{"formula": "CuFe₅O₉", "sg": "P-1, No. 2", "xc": "r2SCAN+U", "volume [Å³ per atom]": 10}
{"formula": "ReTc₃O", "sg": "P-3m1, No. 164", "xc": "r²SCAN", "formation energy [eV per atom]": -0.5}
{"formula": "Sc₂NCl₂", "sg": "R-3m, No. 166", "xc": "r2SCAN+rVV10", "volume [Å³ per atom]": 17}
{"formula": "V₂W₄B₂C₅", "sg": "P-6m2, No. 187", "case": "(10-13) slab", "xc": "r²SCAN", "surface energy [J/m²]": 3.4}
{"formula": "Ba₂Ca(BO₃)₂", "sg": "C2/m, No. 12", "xc": "r²SCAN", "calculated band gap [eV]": 4.8}
{"formula": "Ba5Zn3", "sg": "I4/mcm", "xc": "GGA-PBEsol", "formation energy [eV per atom]": -0.1}
{"formula": "Ba₃(O₂)₇", "sg": "C2/m, No. 12", "xc": "r2SCAN+rVV10", "largest atomic moment [μB]": 0.51, "magnetisation [T]": 0.37, "size of the spin polarisation at Fermi level [%]": 100, "lead of parallel spins over the best other order [meV per magnetic atom]": 6}
{"formula": "Ba2TiGeO6", "sg": "Pm-3m", "case": "(100) surface", "xc": "r2SCAN+rVV10", "surface energy [J/m²]": 1.3}
{"formula": "Ni₃Pd₂", "sg": "R-3m, No. 166", "xc": "r²SCAN", "formation energy [eV per atom]": 0.1}
{"formula": "K₂Mg₅SnO₈", "sg": "R-3m, No. 166", "xc": "r2SCAN+rVV10", "density [g/cm³]": 4.14, "energy above competing phases [meV/atom]": 70, "cohesive energy [eV/atom]": 4.84}
{"formula": "TaNbRu6", "sg": "Fm-3m", "xc": "r²SCAN", "density [g/cm³]": 12.59, "energy above competing phases [meV/atom]": 58, "cohesive energy [eV/atom]": 6.70, "states at Fermi level [per eV per atom]": 1.03}
{"formula": "CaPdAlSi₂", "sg": "I-4m2, No. 119", "xc": "r²SCAN", "density [g/cm³]": 4.35, "energy above competing phases [meV/atom]": -5, "cohesive energy [eV/atom]": 4.48, "states at Fermi level [per eV per atom]": 0.21}